First-principles data

Calculations on gaseous Ti(OMe)4(OH2) (name: aquatetramethoxotitanium) with ωB97M-V without VV10//ωB97X-D3(BJ) (remark: not checked against measurements) yield an average static electronic dipole polarizability of 17.6 Å3.
Calculations on an antiparallel bilayer of H-MoTe2 in AbA CbC stacking (site order: bottom to top, uppercase = anion) with HSE06 on r2SCAN+rVV10 geometries (remark: not checked against measurements) yield a calculated band gap of 1.5 eV.
Calculations on the gas-phase dissociative electron attachment e⁻ + WF5(NHMe) → WF4(NHMe) + F⁻ with r2SCAN-D4//ωB97X-D3(BJ) (remark: not checked against measurements) yield a 0 K thermochemical limit for the reaction of 1.49 eV.
Calculations on a (210)-oriented titanium monosilicide surface (space group Pnma) (outer planes as cut: Si2/Ti2/Ti2/Si2 at depths of 0.0/0.1/0.6/0.8 Å, axes: 6.5 × 3.6 × 5.0 Å) with r2SCAN+rVV10//rev-vdW-DF2 (remark: not checked against measurements) yield an E$_{surf}$ of 1.8 J m-2.
With RPBE on r2SCAN+rVV10 geometries, we obtain for Sb adatom on free-standing 1L 1H-MoSe$_2$ with one top-face Se atom exchanged for O (remark: not checked against measurements; assumes that the spin changes freely) an activation energy for passing through the sheet from above, starting from the landing site of 4.59 eV and a ΔE‡ for upward passage through the sheet, relative to the landing site on the lower face of 4.62 eV.
Calculations on an O atom (bonded to 2 In and 2 Ga; 3.89 Å from the defect) at interstitial H (charge -1; as H on metal; nearest metals In at 1.8 Å, Ga at 1.9 Å, Ga at 3.2 Å, In at 3.3 Å and Ga at 3.7 Å) in amorphous InGaO_x (In/Ga = 1/2) with r²SCAN (remark: such values missed their lab check; a learned potential made the glass; usually not the lowest form at this charge) yield an electric quadrupole coupling constant C_Q of the O-17 nucleus of -2.72 MHz and an EFG asymmetry parameter η of 0.60.
With transition-state theory with Eckart tunneling on CCSD(T)//ωB97X-D3(BJ), we obtain for the homogeneous gas-phase protolytic reaction between SiH$_4$ and HI producing SiH$_3$I and H$_2$ (remark: the same calculation in ωB97M-V missed its lab check on rates; its basis overbinds saddles with such heavy atoms, so the barrier is probably too low) a log10 of the bimolecular rate constant in cm³/(molecule·s) at 100 °C (high-pressure limit) of -35.2, a log10 of the bimolecular rate constant in cm³/(molecule·s) at 200 °C (high-pressure limit) of -30.2, a log10 of the bimolecular rate constant in cm³/(molecule·s) at 300 °C (high-pressure limit) of -26.9 and a log10 of the bimolecular rate constant in cm³/(molecule·s) at 400 °C (high-pressure limit) of -24.6.
Calculations on the reaction CH3NH2* → CH3* + NH2* on Al-terminated Al3Ti(110) with rev-vdW-DF2 yield a transition-state C–N bond length for the bond being broken of 2.29 Å, a rigid-slab imaginary frequency at the first-order saddle point, given as a positive number of 599 1/cm, a Bader charge on the adsorbate in the transition state (net) of -0.61 e and a ZPE(TS) − ZPE(reactant state) of -0.21 eV.
Calculations on SiH$_2$F* dissociation to SiH$_2$* + F* on Si-terminated RhSi(011), a MnP-type structure indexed with b < a < c with optB88-vdW//rev-vdW-DF2 (remark: not checked against measurements) yield a reaction energy for separately adsorbed reactants and products of -0.27 eV.
With r2SCAN with semicore states, we obtain for an O atom (bonded to 3 Ga at 1.84 to 1.93 Å) (the higher in coupling of 2 such) in amorphous phase of In-Ga-Zn-O with 1:2:1 cation stoichiometry (defect-free, melt-quenched sample 3) (remark: such values missed their lab check; a learned potential made the glass) an electric quadrupole coupling constant C_Q of the O-17 nucleus of 5.93 MHz.
With LDA, we obtain for a parallel bilayer of BN in Ab Bc stacking (sites lettered from the bottom, anions in capitals, doped by two symmetric gates, carriers at 300 K, atoms held fixed) (remark: not checked against measurements; rough if the carriers fill a light pocket) an E$_F$ − E$_V$ at p = 3×10¹³ cm⁻² of 2 meV, an E$_F$ − E$_V$ at p = 1×10¹³ cm⁻² of 28 meV and an E$_F$ − E$_V$ at p = 0.3×10¹³ cm⁻² of 56 meV.
With DD-RSH-CAM, we obtain for O on S's site in wurtzite CdS (space group P63mc) a nearest-neighbour distance d$_{NN}$ of O (neighbour: S), charge +2 of 1.65 Å, an O displacement from the ideal lattice site, charge state +2 of 1.44 Å, a nearest-neighbour distance d$_{NN}$ of O (neighbour: Cd), charge 0 of 2.24 Å and an O displacement from the ideal lattice site, charge state 0 of 0.01 Å.
With PBE0-D3(BJ)//ωB97X-D3(BJ), we obtain for the gas-phase dissociative electron attachment e⁻ + RuH(CO) → Ru(CO) + H⁻ (remark: not checked against measurements) a 0 K thermochemical limit for the reaction of 2.13 eV.
Calculations on the reaction O-H* + GeCl4 → O-GeCl3* + HCl on OH-terminated amorphous SiO$_2$ (4.1 OH nm⁻²) (1.45 nm² surface unit cell) with r2SCAN+rVV10 (remark: this method missed its lab check on barriers; a higher saddle may lie on the way; one patch of a glass that a learned potential made; the slab has a lower form) yield an E$_{TS}$ relative to the separated reactants of 0.38 eV.
With r2SCAN+rVV10, we obtain for the reaction PH3(g) → PH2* + H* (dissociative adsorption) at neighbouring atoms of two dimers in one row (bare Si and bare Si) on clean Si(001)-(2×1) surface (surface cell area 2.36 nm²) (remark: not checked against measurements) an E$_{ads}$ before reaction (negative = bound) of -1.30 eV.
With r2SCAN+rVV10, we obtain for Mo adatom on freestanding perfect graphene, biaxially stretched by 2% (at the saddle point for penetration through the sheet) a distance of the atom from the monolayer mid-plane of 0.30 Å, a Bader effective charge of Mo, positive for electron loss of 1.51 e, a Hirshfeld atomic spin moment, Mo of 0.67 μB, a N↑ − N↓ of 0 μB, a shortest Mo–C interatomic distance of 1.93 Å and a structural deformation energy of the sheet of 13.01 eV.
With LAK on r2SCAN geometries, we obtain for an O atom (bonded to 2 In and 1 Zn; 3.41 Å from the defect) at interstitial H (charge -1; as H on metal; nearest metals In at 1.8 Å, Ga at 2.7 Å, Zn at 2.8 Å, Ga at 3.1 Å and In at 3.3 Å) in low-density amorphous InGaZnO$_4$ (4.75 g/cm³) (remark: such values missed their lab check; a learned potential made the glass; usually not the lowest form at this charge) an electric quadrupole coupling constant C_Q of the O-17 nucleus of 4.67 MHz.
Calculations on a Zn atom (neighbours O at 1.88, 1.94, 1.99 and 2.17 Å; nearest metal Zn at 2.91 Å; 2.65 Å from the defect) at an O vacancy (charge +2; the missing O was bonded to 2 Ga and 1 Zn; nearest metals Zn at 2.7 Å, Ga at 2.7 Å, Ga at 3.1 Å, Zn at 3.7 Å and Ga at 3.8 Å) in amorphous GaZnO_x (Ga/Zn = 1/1) with LAK on r2SCAN geometries (remark: such values missed their lab check; a learned potential made the glass) yield a C_Q (e²qQ/h) of ⁶⁷Zn of 28.9 MHz and an EFG asymmetry parameter η of 0.51.
With B2GP-PLYP-D3(BJ)//ωB97X-D3(BJ), we obtain for the gas-phase dissociative ionization e⁻ + SnMe3(dmp) → SnMe3 + dmp⁺ (rearranged) + 2 e⁻ (dmp: 3-dimethylaminopropyl) (remark: not checked against measurements) a 0 K thermochemical limit for the reaction of 7.83 eV.
Calculations on a suspended (100)-oriented film, 5.01 nm in thickness, of copper (space group Fm-3m) (28-monolayer film, J ∥ [011], 300 K) with PBEsol on rescaled r2SCAN geometries (remark: not checked against measurements) yield a ballistic conductance per unit width of 75.7 G₀/nm, a ballistic conductance per unit cross-sectional area of 1.18 ×10¹⁵ S/m², a conductance per unit cross section relative to bulk in the ballistic limit of 0.994 and a (σ/τ)/(σ/τ)_bulk at equal constant τ of 0.964.
Calculations on the reaction Cl* + H* → HCl(g) (recombinative desorption) at neighbouring atoms of two dimers in one row (Si-Cl and Si-H) on (2×1)-reconstructed Si(001) with one substitutional Ga opposite the first atom in the same dimer and H coverage outside the active site (no H on Ga, 2.36 nm² surface cell) with transition-state theory on r2SCAN+rVV10 (remark: this method missed its lab check on barriers; a lower path may exist; the products lie above the transition state) yield a log10[k(400 °C)/s⁻¹] of -8.0, a log10[k(600 °C)/s⁻¹] of -3.0, a log10[k(800 °C)/s⁻¹] of 0.2 and a log10[k(1000 °C)/s⁻¹] of 2.4.
Calculations on dissociation of adsorbed CCCC into 2 adsorbed C2 on Mo(110) with RPBE//rev-vdW-DF2 yield an E$_{TS}$ − E$_{IS}$, with the adsorbed reactant as initial state of 0.58 eV.
Calculations on the aqueous oxidation of the Si-C bond of Si(OSiH3)3-CH3 (a cluster model of a low-k organosilicate) by peracetic acid (3 further explicit waters, etchant at 1 mol/L, multistep oxidation) with ωB97M-V/C-PCM//B3LYP-D4 (remark: this method missed its lab check) yield a G$_{rel}$ of the reactant complex (RC) at 25 °C, with the infinitely separated reactants set to zero of 33.0 kJ mol⁻¹, a free energy of the adduct intermediate relative to the isolated reactants at 25 °C of 98.4 kJ mol⁻¹ and a Gibbs free energy change from the separated reactants to the product complex at 25 °C of -304.9 kJ mol⁻¹.
Calculations on the gas-phase oxygen transfer RhCl3 + N2O → RhOCl3 + N2 with transition-state theory with Eckart tunneling on ωB97M-V//ωB97X-D3(BJ) (remark: this method missed its lab check on rates; a ground state's spin is unsure) yield a log10 of the bimolecular rate constant in cm³/(molecule·s) at 100 °C (high-pressure limit) of -27.7, a log10 of the bimolecular rate constant in cm³/(molecule·s) at 200 °C (high-pressure limit) of -24.5, a log10 of the bimolecular rate constant in cm³/(molecule·s) at 300 °C (high-pressure limit) of -22.4 and a log10 of the bimolecular rate constant in cm³/(molecule·s) at 400 °C (high-pressure limit) of -20.9.
With RPBE//rev-vdW-DF2, we obtain for the reaction SiCl2CH3* → SiClCH3* + Cl* on Ru(0001) an E$_{TS}$ − E$_{IS}$, with the adsorbed reactant as initial state of 0.14 eV.
With PBEsol on rescaled r2SCAN geometries, we obtain for a suspended (111)-oriented film, 3.07 nm in thickness, of cobalt disilicide (space group Fm-3m) (30-atomic-layer slab, both surfaces Si-terminated, unrelaxed spacing of 0.77 Å to the subsurface Co layer, ordered H adlayer (8.2 atoms/nm²) on the top surface, T = 300 K, transport along [1-21]) (remark: not checked against measurements) a ballistic conductance per unit width for a Fermi level shift of -0.2 eV of 29.9 G₀/nm, a ballistic conductance per unit width for a Fermi level shift of -0.1 eV of 28.6 G₀/nm, a ballistic conductance per unit width for a Fermi level shift of +0.1 eV of 27.2 G₀/nm and a ballistic conductance per unit width for a Fermi level shift of +0.2 eV of 25.9 G₀/nm.
With r2SCAN+rVV10, we obtain for a vacuum-separated Hf$_{0.5}$Zr$_{0.5}$O$_2$ (011) slab containing 8 cation planes and constructed from the non-centrosymmetric orthorhombic structure (space group Pca2_1) (polarization along c, alternating Hf and Zr planes, 3 O per 37 Å² cell on each surface replaced by 2 F each) (remark: not checked against measurements; includes the effect of the field from its faces' net charge) an excess stress per surface in the direction of the 5.25 Å cell edge (positive values tensile) of -1.55 N/m, an excess in-plane normal force per unit width per face perpendicular to the 5.25 Å cell edge (positive in tension) of -1.57 N/m and an absolute excess shear stress per surface along the 5.25 Å lattice vector of 0.02 N/m.
With PBE0-D3(BJ)//ωB97X-D3(BJ), we obtain for the gas-phase dissociative electron attachment e⁻ + SeCl(OEt) → Se(OEt) + Cl⁻ (remark: not checked against measurements) a 0 K thermochemical limit for the reaction of -0.83 eV.
With HSE06 on r2SCAN geometries, we obtain for an O atom (bonded to 1 In, 1 Ga and 1 Zn; 3.86 Å from the defect) at an O vacancy (charge +2; the missing O was bonded to 2 In and 1 Ga; nearest metals In at 2.2 Å, Ga at 2.5 Å, Zn at 3.2 Å, Zn at 3.3 Å and In at 3.3 Å) in amorphous phase of In-Ga-Zn-O with 5:1:6 cation stoichiometry (remark: such values missed their lab check; a learned potential made the glass; includes a lasting rearrangement of the glass) an electric quadrupole coupling constant C_Q of the O-17 nucleus of -5.02 MHz.
Calculations on gaseous WCl2 (name: tungsten dichloride) with ωB97M-V//ωB97X-D3(BJ) (remark: not checked against measurements; a ground state's spin is unsure) yield a vertical ionization energy of 8.30 eV, an adiabatic ionization potential of 8.04 eV, a vertical electron affinity of 1.89 eV, an EA (adiabatic) of 2.15 eV and a VDE (anion) of 2.20 eV.
With PBEsol on HSE06 geometries, we obtain for a pair made of a nitrogen vacancy and boron on the silicon site in beta-silicon nitride (charge +1, spin 1/2, on the N site with 3 Si at a mean 1.73 Å, about Cs symmetry, nucleus: Si with 4 N at 1.72 to 1.75 Å, 2.98 Å from the atom with the most spin, mean of 2 alike) (remark: this charge is never the stable one; the isotropic part lacks core polarization) an isotropic ²⁹Si hyperfine parameter A$_{iso}$ of -9.13 MHz and a silicon-29 dipolar hyperfine coupling constant (A∥ − A$_{iso}$)/2 of -0.44 MHz.
Calculations on Y-doped wurtzite GaN with Y on 50% of cation sites (zero stress, one Ga$_{24}$Y$_{24}$N$_{48}$ special quasirandom structure (SQS)) with HSE06 on r2SCAN+rVV10 geometries (remark: this method missed its lab check) yield a calculated band gap (counting any defect levels) of 2.9 eV.